bare W(110), reaction MoCl5 → MoCl5* (between the inhibitors) at a full inhibitor layer of butylamine (bound by BuNH2 → C4H10N* + ½ H2; 6.1 per nm²), less one molecule per cell,, 1.48 nm² cell; r²SCAN+rVV10 (remark: not checked against measurements; the top may be a constrained point on the way into the layer); transition-state energy (relative to the separated reactants): -1.22 eV
methylated a-SiO$_2$ (SiOCH model) with 2.8 Si-CH$_3$ and 1.4 OH per nm², reaction O-H* + Ru(chd)(CO)3 → O-Ru(CO)3(chd·H)* (Ru(chd)(CO)3 = tricarbonyl(1,3-cyclohexadiene)ruthenium) at a full inhibitor layer of (dimethylamino)trimethylsilane (bound by SiMe3(NMe2) + H* → SiC3H9* + C2H7N; 0.7 per nm²), lateral cell area: 1.45 nm²; rev-vdW-DF2//r²SCAN+rVV10 (remark: not checked against measurements; from a constrained structure, not a true saddle; one patch of a glass that a learned potential made; the slab may have a lower form); transition-state energy (relative to the separated reactants): 3.39 eV; activation barrier (from the adsorbed state): 3.97 eV; shift of the transition-state energy by the inhibitor (inhibited less uninhibited surface, each at its best site): 2.73 eV
amorphous Al2O3 with 7.2 OH per nm², reaction W(CO)6 → W(CO)5* + CO at a full inhibitor layer of aniline (bound by aniline + OH* → C6H6N* + H2O; 4.5 per nm²), less one molecule per cell,, 1.11 nm² cell; HSE06-D3(BJ)//r²SCAN+rVV10 (remark: not checked against measurements; from a constrained structure, not a true saddle; one patch of a glass that a learned potential made; the slab has a lower form); transition-state energy (relative to the separated reactants): 2.32 eV; activation barrier (from the adsorbed state): 2.91 eV; shift of the transition-state energy by the inhibitor (inhibited less uninhibited surface, each at its best site): 1.85 eV
clean ruthenium (0001) surface, reaction HfCp(NMe2)3 → C11H22HfN3* + H* (by C-H scission; HfCp(NMe2)3 = (cyclopentadienyl)tris(dimethylamido)hafnium) at a full inhibitor layer of butylamine (bound by BuNH2 → C4H10N* + ½ H2; 2.5 per nm²), less one molecule per cell,, lateral cell area: 1.57 nm²; optB88-vdW//r²SCAN+rVV10 (remark: not checked against measurements; an unconfirmed saddle); transition-state energy (relative to the separated reactants): -1.14 eV; activation barrier (from the adsorbed state): 0.68 eV; shift of the transition-state energy by the inhibitor (inhibited less uninhibited surface, each at its best site): 1.04 eV